Calculated properties

r2SCAN predicts that A15 V3Pd (310) has a specific surface energy of 2.55 J/m2. r2SCAN gives L21 Co2TaGa (110) a specific surface energy of 2.59 J/m2. r2SCAN gives orthorhombic As1 Hg1 Li1 O4 (001) in Cmcm (remark: may be polar) a specific surface energy of 1.30 J/m2. r2SCAN gives tetragonal Ca1 Ge2 Mn2 (103) in I4/mmm a specific surface energy of 0.99 J/m2. r2SCAN predicts that trigonal Al1 Au2 In1 O4 (11-20) in P-3m1 has a specific surface energy of 0.78 J/m2. r2SCAN gives orthorhombic S2 Sc3 Si1 (010) in Immm a specific surface energy of 0.75 J/m2. r2SCAN predicts that the (001) surface of Na4UMo4O16 in I41/a has a specific surface energy of 0.43 J/m2. r2SCAN+rVV10 predicts that monoclinic O1 Sr1 Y1 (100) in C2/m has a specific surface energy of 0.50 J/m2.